- a free-standing (100) film of 6 cation layers cut from polar orthorhombic (Pca21) Hf0.5Zr0.5O2, polar axis c, Hf and Zr in alternate planes, with 2 H2O taken up on each face per 26 Å² cell: r²SCAN+rVV10 (remark: not checked against measurements) E − E_ref (ref.: bulk monoclinic P21/c with isolated H2O at 0 K) 20.4 meV per cation